Computed values

Task: estimate the HSE06 result for the v_Al defect in zinc blende aluminum arsenide (net spin moment: 2 μB for charge +1, 3 μB for charge 0, metastable defect configuration for charge +1) (remark: the same atoms are lower as another defect; may be a broken-symmetry spin state; the spin is unsure; such barriers missed their lab check, and real ones can be far lower).
Answer: classical capture barrier from the configuration-coordinate curves (hole capture at charge 0) 0.04 eV and Marcus capture barrier (hole capture at charge 0) 0.03 eV